First-principles data

gas-phase reaction Hf(MeCp)(OtBu)3 → Hf(MeCp)(OH)(OtBu)2 + Me2C=CH2
functional: ωB97M(2)//PBE0-D3(BJ)
remark: not checked against measurements
activation enthalpy at 298 K (one step): 251.4 kJ/mol

the gas-phase reaction Zr(MeCp)Et3 → Zr(MeCp)HEt2 + C2H4
functional: PBE0-D3(BJ)//ωB97M-V
remark: not checked against measurements; the saddle lies below the separated products
activation enthalpy at 298 K (one step): 102.3 kJ/mol

vapor-phase conversion of Ru(C6H6) and N2O to RuO(C6H6) and N2 via oxygen transfer
functional: PBE0-D3(BJ)//ωB97X-D3(BJ) (ωB97X-V for some structures)
remark: the same calculation in ωB97M-V missed its lab check on activation energies
activation enthalpy at 298 K (from separated reactants, singlet path): -12.8 kJ/mol

gas-phase reaction Hf(vinyl)4 → HfH(vinyl)3 + C2H2
functional: CCSD(T)//ωB97M-V
remark: not checked against measurements; the saddle lies below the separated products
activation enthalpy at 298 K (one step): 169.9 kJ/mol

the gas-phase reaction Al(N(CH3)2)2(EtCp) → Al(cyclo[C(CHCH3)CHCHCHCH])(N(CH3)2) + HN(CH3)2
functional: ωB97M-V//PBE0-D3(BJ)
remark: this method missed its lab check on main-group barriers; the saddle lies below the separated products
activation enthalpy at 298 K (one step): 152.4 kJ/mol

gas-phase reaction Nb(CH3)3Cl2 → Nb(CH2)(CH3)Cl2 + CH4
functional: ωB97M-V//PBE0-D3(BJ)
remark: this method missed its lab check on main-group barriers
activation enthalpy at 298 K (one step): 151.3 kJ/mol

the gas-phase ligand exchange Si(CH3)3(N(CH3)2) + Al(CH3)3 → Si(CH3)4 + Al(N(CH3)2)(CH3)2
functional: r2SCAN-D4//ωB97X-D3(BJ)
remark: not checked against measurements
activation enthalpy at 298 K (from separated reactants, singlet path): 54.7 kJ/mol

gas-phase reaction Mo(cyclo[CH2CHCHCHCHCHCH])(CO)2 + SiH3OH → MoH(cyclo[CH2CHCHCHCHCHCH])(OSiH3)(CO)2, second reactant: a molecular model of a lone silanol, in its smallest model; surface modeled: silica
functional: PW6B95-D3(BJ)//ωB97X-D3(BJ)
remark: not checked against measurements
activation enthalpy at 298 K (from separated reactants, singlet path): 3.4 kJ/mol

the gas-phase reaction HfCl3(OEt) → HfCl3(OH) + C2H4
functional: r2SCAN-D4//PBE0-D3(BJ)
remark: not checked against measurements
activation enthalpy at 298 K (one step): 241.0 kJ/mol

gas-phase reaction MoO2Br2 + C6H5OH → MoO2(OC6H5)Br + HBr, second reactant: a molecular model of a phenolic hydroxyl; surface modeled: an oxidised carbon mask, or a resist
functional: ωB97M-V//ωB97X-D3(BJ)
remark: not checked against measurements
activation enthalpy at 298 K (from separated reactants, singlet path): 46.2 kJ/mol

gas-phase ligand-exchange reaction NbCl5 + Si2H6 → NbHCl4 + SiH3SiH2Cl
functional: PBE0-D3(BJ)//ωB97X-D3(BJ)
remark: not checked against measurements
activation enthalpy at 298 K (from separated reactants, singlet path): 59.9 kJ/mol

gas-phase ligand-exchange reaction WCl6 + SiH2Cl2 → WHCl5 + SiHCl3
functional: CCSD(T)//ωB97X-D3(BJ)
remark: not checked against measurements; its basis overbinds saddles with such heavy atoms, so the barrier is probably too low
activation enthalpy at 298 K (from separated reactants, singlet path): 88.2 kJ/mol

the gas-phase reaction CoCl2(tmeda) + SiH4 → CoHCl(tmeda) + SiH3Cl, tmeda: tetramethylethylenediamine
functional: r2SCAN-D4//PBE0-D3(BJ)
remark: not checked against measurements; oxidative addition wasn't searched
activation enthalpy at 298 K (one step, from separated reactants): 95.3 kJ/mol

gas-phase protolysis Ir(EtCp)(cod) + HI → Ir(cod)I + EtCpH, EtCpH: 1-ethylcyclopentadiene, cod: 1,5-cyclooctadiene
functional: PW6B95-D3(BJ)//ωB97X-D3(BJ)
remark: the same calculation in ωB97M-V missed its lab check on activation energies; the saddle lies below the separated products
activation enthalpy at 298 K (from separated reactants, singlet path): 55.5 kJ/mol

protonolysis reaction MoO2Br2(g) + CH3OH(g) → MoO2(CH3O)Br(g) + HBr(g)
functional: PW6B95-D3(BJ)//ωB97X-D3(BJ)
remark: the same calculation in ωB97M-V missed its lab check on activation energies
activation enthalpy at 298 K (from separated reactants, singlet path): 36.8 kJ/mol

gas-phase reaction FeCp2 + NH3 → FeCp(NH2) + CpH
functional: ωB97M(2)//PBE0-D3(BJ)
remark: not checked against measurements; the saddle lies below the separated products; far from the other functionals; the products need a change of spin; the barrier from the reactants' complex may be much higher
activation enthalpy at 298 K (one step, from separated reactants): 339.1 kJ/mol

gas-phase reaction Mg(EtCp)2 + NH3 → Mg(EtCp)(NH2) + EtCpH
functional: ωB97M(2)//PBE0-D3(BJ)
remark: not checked against measurements; the saddle lies below the separated products; the barrier from the reactants' complex may be much higher
activation enthalpy at 298 K (one step, from separated reactants): 72.5 kJ/mol

gas-phase abstraction reaction of H atoms with Zn(C2H5)2 to give Zn(C2H4)(C2H5) and H2
functional: PW6B95-D3(BJ)//ωB97X-D3(BJ)
remark: the same calculation in ωB97M-V missed its lab check on activation energies
activation enthalpy at 298 K (from separated reactants, doublet path): 14.3 kJ/mol

gas-phase protolysis Ru(C2H5)Cp(CO)2 + HN(CH3)2 → Ru(N(CH3)2)Cp(CO)2 + C2H6
functional: ωB97M-V//ωB97X-D3(BJ)
remark: this method missed its lab check on activation energies
activation enthalpy at 298 K (from separated reactants, singlet path): 224.5 kJ/mol

the gas-phase abstraction SiF4 + SiH3 → SiF3 + SiH3F
functional: CCSD(T)//ωB97X-D3(BJ)
remark: the same calculation in ωB97M-V missed its lab check on activation energies
activation enthalpy at 298 K (from separated reactants, doublet path): 135.2 kJ/mol

gas-phase reaction HfCpCl3 + Si(OOH)(OSiH3)3 → Hf(OOSi(OSiH3)3)Cl3 + CpH, second reactant: a molecular model of a hydroperoxide; surface modeled: silica
functional: PW6B95-D3(BJ)//ωB97X-D3(BJ)
remark: not checked against measurements; another of the model's groups binds in the highest saddle, which may lie too low; part of the path wasn't followed, so the barrier may be higher
activation enthalpy at 298 K (from separated reactants, singlet path): 44.3 kJ/mol

the gas-phase reaction In(nPr)3 → InH(nPr)2 + propene
functional: PBE0-D3(BJ)
remark: not checked against measurements
activation enthalpy at 298 K (one step): 137.1 kJ/mol
activation entropy at 298 K and 1 bar (one step): 5 J/(mol K)

gas-phase reaction Sn(NHMe)4 → SnH(NHMe)3 + HN=CH2
functional: ωB97M(2)//PBE0-D3(BJ)
remark: not checked against measurements
activation enthalpy at 298 K (one step): 234.9 kJ/mol

MoO2Br2 + SiH3N(CH3)2 → MoO2(N(CH3)2)Br + SiH3Br (ligand exchange, gas phase)
functional: ωB97M-V//ωB97X-D3(BJ)
remark: not checked against measurements
activation enthalpy at 298 K (from separated reactants, singlet path): 23.3 kJ/mol